Simulation summary

crystal, theory, specific interfacial energy [J/m2]
Ni/ZnSe(001) Schottky junction, r²SCAN, 1.44
Li/BP(001) Schottky junction, r²SCAN, -0.593